Sc₄CoCu₃ (Pmm2) by DFT-r2SCAN → theoretical band gap 0.00 eV
La₃Sn₄Ge₂ (C2/m) by DFT-HSE06 → lowest optical phonon at the zone centre (negative if imaginary) 53.27 cm⁻¹
C₂₀H₈S₂ (P2₁/c), under 4.5 GPa by HSE06+D3(BJ) → theoretical band gap 2.50 eV
C₄MnNS₅ (C2/c) by DFT-HSE06 → theoretical smallest direct gap 2.021 eV, hole mass (harmonic mean over directions) 2.651 m_e
Ti₂SnS₃Se₃ (P3m1), under uniaxial strain of -1% in the [1-100] direction by BEEF-vdW → volume 24.0 Å³ per atom
Cs₂Li₄ReO₆ (P-3m1) by PET-OMat-S (machine-learned potential) (remark: without LO-TO splitting) → highest zone-center phonon 722 cm⁻¹
Au4Zn4Ge (I4/mmm) by DFT-r2SCAN → volume 16.1 Å³ per atom
MnFe₆Al₅ (Cmmm) by MGGAC → magnetic moment 1.20 μB per atom
FeCo5Al4 (P4/mmm), at 20 GPa by PET-OMat-S (machine-learned potential) → volume 10.6 Å³ per atom
Ag₂SnSbSe₄ (P2/m) by rMS-RPBEl (remark: doubtful: it includes the strain energy of another functional's geometry) → formation energy -0.14 eV per atom
C₃H₃ClN₂O₃ (P2₁/m) by DFT (LDA) (remark: doubtful: it includes the strain energy of another functional's geometry) → formation energy -0.32 eV per atom
FrRb₂SbTe₄ (I-42m) by DFT-HSE06 → density 4.497 g/cm³, mean distance to the nearest neighbour 3.101 Å, lattice constant a 8.965 Å, lattice constant c 9.428 Å, mean distance from the Sb site to its 4 nearest neighbours 2.727 Å
BaCaCd₂Bi₄ (Imma) by PET-OMAD-S (machine-learned potential) → volume 30.2 Å³ per atom
Sc2Zn5Ga (Amm2) by MACE-MPA-0 (machine-learned potential) → volume 16.6 Å³ per atom
Ti₂Ir₂Co₂MgGa (P-4m2) by r²SCAN+rVV10 → volume 13.6 Å³ per atom
TaAs (P6₃/mmc) by rev-vdW-DF2 → density of states within about 0.2 eV of the Fermi level 0.558 states/eV per atom, mean Fermi velocity 4.700 10⁵ m/s
Mg₂GeSiO₆ (Cc), under uniaxial strain of -2.4% in the [001] direction by rigid-ion Morse (force field) (remark: doubtful: this method may have relaxed the cell to another structure than the given one) → energy relative to the unstrained cell 2.089 meV/atom, uniaxial stress, positive in tension -1.271 GPa
HfTi7B4N4 (Cm), on the lattice of HfSn7B4N4 by DFT-r2SCAN (remark: doubtful: a control may not isolate what it is meant to, or may not be quite as described) → density of states within about 0.4 eV of the Fermi level 0.439 states/eV per atom
AlGaTeSSe (Pc) by DFT-HSE06 → theoretical smallest direct gap 2.917 eV
InGa₃As₃Sb (P3m1) by DFT-PBEsol → lowest optical phonon at the zone centre (negative if imaginary) 35.01 cm⁻¹
SiS2 (C2221) by DFT-r2SCAN → theoretical smallest direct gap 3.098 eV
Zr8Co4SnSb3 (Cm) by PET-OMat-S (machine-learned potential) (remark: without LO-TO splitting) → highest zone-center phonon 234 cm⁻¹
Sc₂Ni₆B (Fm-3m), under uniaxial strain of +0.8% in the [110] direction by HSE12s → density of states within about 0.2 eV of the Fermi level 0.528 states/eV per atom, energy relative to the unstrained cell -2.184 meV/atom, uniaxial stress, positive in tension -1.645 GPa
Fe₅Ni₄Si₃ (Imm2), 67% unlike-species pairs, Imm2 ordering by DFT-PBEsol → formation energy -0.34 eV per atom
Ba₂Zn₃ (R-3m) by DFT-r2SCAN → formation energy -0.11 eV per atom
ordered Sc₀.₅Al₀.₅N (Cm) by DFT (LDA) (remark: doubtful: it includes the strain energy of another functional's geometry) → formation energy -1.84 eV per atom
K₂CuC₂O₆ (Fdd2) by HLE16 → magnetic moment 0.09 μB per atom
Ta₃VC₂P₂ (P-3m1) by DFT (LDA) (remark: doubtful: it includes the strain energy of another functional's geometry) → formation energy -0.84 eV per atom
K2InYI6 (R3) by rSCAN → theoretical band gap 2.94 eV
Li₂SnF₆ (P-31m) by DFT-PBEsol → theoretical smallest direct gap 5.183 eV
ScB₃N₄ (P-43m) by AM05 → volume 7.7 Å³ per atom
TaWSSe3 (P-3m1), at 8 GPa by HSE06+D3(BJ) → volume 17.5 Å³ per atom